Simulation summary

ScBN2 in P-6m2 by rev-vdW-DF2 -> lowest optical phonon frequency at Γ (imaginary shown as negative) -448.4 cm^-1
Be<sub>3</sub>In in P-6m2, No. 187, on the lattice of Be3Al by PBEsol -> density of states within about 0.2 eV of the Fermi energy 0.264 states/eV per atom, average v<sub>F</sub> 9.334 10⁵ m/s